GGA-PBEsol run on NiCuBi2 (P-3m1) finished: density of states within about 0.2 eV of the Fermi level = 0.423 states/eV per atom, mean Fermi velocity = 7.049 10⁵ m/s, shear modulus (Hill average) = 36.78 GPa, Young's modulus (Hill average) = 97.48 GPa, elastic constant C11 = 137.2 GPa, elastic constant C12 = 75.60 GPa
OFR2 run on CoMn3Ni4 (P4/mmm), +1.6% strain applied along the [110] axis (remark: not the ground state) finished: density of states within about 0.2 eV of the Fermi level = 1.108 states/eV per atom, spin polarisation near the Fermi level = 21.46 %, largest spin moment on one atom = 1.983 μB
AM05 run on Zr2S (P-3m1) finished: density of states within about 0.2 eV of the Fermi level = 0.463 states/eV per atom, mean Fermi velocity = 3.272 10⁵ m/s
SCAN run on Ta2Zr2VN5 (P-6m2), with the lattice vectors of Ta2Nb2VN5 finished: density of states within about 0.2 eV of the Fermi level = 0.362 states/eV per atom
PBEsol+SOC run on LaNiO3 (R-3c) finished: density of states within about 0.2 eV of the Fermi level = 0.391 states/eV per atom
GGA-PBEsol run on PbCd4SeTe4 (I4/mmm), with the lattice vectors of PbSn4SeTe4 finished: density of states within about 0.2 eV of the Fermi level = 0.402 states/eV per atom
HSE12s run on Zr2Ti2CoIrSi4 (C222) finished: density of states within about 0.2 eV of the Fermi level = 0.387 states/eV per atom, spin polarisation near the Fermi level = 18.45 %, largest spin moment on one atom = 1.920 μB
GGA-PBEsol run on TiTaMnNi (F-43m) finished: density of states within about 0.2 eV of the Fermi level = 1.086 states/eV per atom, mean Fermi velocity = 2.884 10⁵ m/s, shear modulus (Hill average) = 62.69 GPa, Young's modulus (Hill average) = 171.5 GPa, elastic constant C11 = 281.9 GPa, elastic constant C12 = 184.1 GPa
HSE run on TaNi6In (P-6m2) finished: density of states within about 0.2 eV of the Fermi level = 0.305 states/eV per atom
HSEsol run on C49 TiSi2 (Cmcm) finished: density of states within about 0.2 eV of the Fermi level = 0.187 states/eV per atom
r²SCAN run on Tl2Se (P-3m1), with the lattice vectors of In2Se finished: density of states within about 0.2 eV of the Fermi level = 0.162 states/eV per atom
HSE run on TiTa3C2P2 (P3m1), with the lattice vectors of TiV3C2P2 finished: density of states within about 0.2 eV of the Fermi level = 0.193 states/eV per atom
rev-vdW-DF2 run on SrRh3Ga2 (P6/mmm) (remark: doubtful) finished: density of states within about 0.2 eV of the Fermi level = 0.588 states/eV per atom
HSE run on ScMoSnN (P-3m1) finished: density of states within about 0.2 eV of the Fermi level = 0.364 states/eV per atom
DFT-LDA run on RuCu2Al2 (Cm) finished: density of states within about 0.2 eV of the Fermi level = 0.325 states/eV per atom
r²SCAN run on BaYNi2Si2 (P4mm) (remark: doubtful: it relaxed to a cell whose proportions differ from the given one's by over 8%) finished: density of states within about 0.2 eV of the Fermi level = 0.739 states/eV per atom, shear modulus (Hill average) = 23.35 GPa, Young's modulus (Hill average) = 56.22 GPa, elastic constant C11 = 120.3 GPa, elastic constant C12 = 16.27 GPa, elastic constant C13 = 22.52 GPa
DFT-LDA run on RbMoTeO6 (P312), -0.5% strain applied along the [0001] axis finished: density of states within about 0.2 eV of the Fermi level = 0.214 states/eV per atom
optB88-vdW run on Ti2HfCN2 (I4/mmm) finished: density of states within about 0.2 eV of the Fermi level = 0.387 states/eV per atom
HSE run on HfTaIr4Zn2 (P4/mmm) finished: density of states within about 0.2 eV of the Fermi level = 0.215 states/eV per atom
BLYP run on Mo3C2 (R-3c) finished: density of states within about 0.2 eV of the Fermi level = 0.818 states/eV per atom
HSE run on MgSc3O (Pm-3m) finished: density of states within about 0.2 eV of the Fermi level = 0.426 states/eV per atom, shear modulus (Hill average) = 70.33 GPa, Young's modulus (Hill average) = 167.7 GPa, elastic constant C11 = 162.6 GPa, elastic constant C12 = 55.05 GPa, elastic constant C44 = 84.17 GPa
GGA-PBEsol run on HfMnRu2 (P4/mmm), with the lattice vectors of NbMnRu2 finished: density of states within about 0.2 eV of the Fermi level = 0.524 states/eV per atom, mean Fermi velocity = 4.312 10⁵ m/s, spin polarisation near the Fermi level = 50.94 %, largest spin moment on one atom = 3.154 μB
AM05 run on LuInOS (Cmme) finished: density of states within about 0.2 eV of the Fermi level = 0.280 states/eV per atom
GGA-PBEsol run on ZrTiSi4 (C2/m) finished: density of states within about 0.2 eV of the Fermi level = 0.620 states/eV per atom, Drude plasma energy (mean over directions) = 5.367 eV, resistivity times mean free path, ρλ (mean over directions) = 10.73 10⁻¹⁶ Ω m²
mBEEF run on SbB3N4 (P-4m2) finished: density of states within about 0.2 eV of the Fermi level = 0.155 states/eV per atom
HSE run on PdSn2 (Fm-3m), -3% strain applied along the [001] axis finished: density of states within about 0.2 eV of the Fermi level = 0.317 states/eV per atom, mean Fermi velocity = 11.37 10⁵ m/s, uniaxial stress, positive in tension = -1.916 GPa
GGA-PBEsol run on SiB (R3m) finished: density of states within about 0.2 eV of the Fermi level = 0.237 states/eV per atom, mean Fermi velocity = 12.47 10⁵ m/s, Drude plasma energy (mean over directions) = 10.41 eV, Drude plasma energy (in the basal plane) = 10.41 eV, Drude plasma energy (along c) = 10.42 eV, resistivity times mean free path, ρλ (mean over directions) = 6.218 10⁻¹⁶ Ω m²
GAM run on LaAg3Al2 (P6/mmm) finished: density of states within about 0.2 eV of the Fermi level = 0.656 states/eV per atom
DFT-LDA run on In2Ga3AsBi4 (R3m), with the lattice vectors of In2Al3AsBi4 finished: density of states within about 0.2 eV of the Fermi level = 0.152 states/eV per atom
WC run on MnNi3Ga2 (P-3m1) finished: density of states within about 0.2 eV of the Fermi level = 0.591 states/eV per atom, spin polarisation near the Fermi level = -24.18 %, largest spin moment on one atom = 3.321 μB
HSE run on Ba2SrZn2 (P-3m1) finished: density of states within about 0.2 eV of the Fermi level = 1.046 states/eV per atom, shear modulus (Hill average) = 8.61 GPa, Young's modulus (Hill average) = 21.43 GPa, elastic constant C11 = 27.42 GPa, elastic constant C12 = 8.72 GPa, elastic constant C13 = 9.96 GPa
GGA-PBEsol run on TaCu3 (Pm-3m) finished: density of states within about 0.2 eV of the Fermi level = 1.490 states/eV per atom, mean Fermi velocity = 2.396 10⁵ m/s